We ran TASK on C on O's site with added H near the interface of amorphous SiO2 on amorphous InGaZnO4 (model 2) (3.7 Å into the amorphous InGaZnO4 from interface 1) (remark: one site in one model; shallow levels aren't counted; the passivant doesn't stay bonded at the defect; includes a wider rearrangement of the stack; its depth differs with its charge) and found that its most stable defect charge state with the Fermi energy at the amorphous InGaZnO₄ valence-band edge is 7 e and its stable charge state with the Fermi level at the conduction band minimum of a-InGaZnO₄ is -1 e.